First-principles data

- Ca5YTe6 in C2/m, No. 12: r2SCAN+rVV10 CIE L* 51, color coordinate a* 0.00, yellowness (b*) -9, chroma (C*ab) 9
- C5H4AgF3N2O3S in C2/c: r2SCAN+rVV10 energy separation ΔE to the next valence band 0.00 eV
- BiBO3 in Pna21: HSE theoretical Eg^dir 4.88 eV, theoretical fundamental gap including spin–orbit effects 3.81 eV, theoretical minimum vertical band gap in the presence of SOC 3.85 eV
- La2Pd3AuSi4 in P-4m2, No. 115: r²SCAN ε″ (interband, 0.5 eV) 51, ε″ (interband, 0.75 eV) 32, ε″ (interband, 1 eV) 22, ε″ (interband, 1.25 eV) 22, ε″ (interband, 1.5 eV) 17, ε″ (interband, 2 eV) 14